Calculated properties

compound, case, method, remark, result
amorphous InGaZnO4 (cooled at 270 K/ps), "O atom (of a hydroxyl; neighbours Ga at 1.93 Å (which has 4 O), Zn at 2.00 Å (4 O), Ga at 2.29 Å (5 O); H at 0.968 Å; 0.97 Å from the defect) at interstitial H (charge +1; as a hydroxyl; nearest metals Ga at 2.5 Å, Zn at 2.5 Å, Ga at 2.7 Å, Ga at 3.4 Å and In at 3.4 Å)", r2SCAN ΔSCF, "a learned potential made the glass; without the cell's charged background, about 0.2 eV higher per unit of positive charge", O 1s core-level binding energy shift relative to the O average in the defect-free film 2.48 eV
"dried a-SiO2 with strained, exposed Si atoms and 1.4 free OH groups per nm²", "O atom (in CO; bonded to C) of reacted CO (inserted into a surface Si-O bond), surface coverage 0.69 nm⁻²", PBEsol ΔSCF on r2SCAN+rVV10 geometries, "not checked against measurements; one small patch, and a learned potential made the glass; the surface is metastable, as it has a lower form; other products may be lower", O 1s core-level shift with respect to C-bound O in gaseous CO -4.62 eV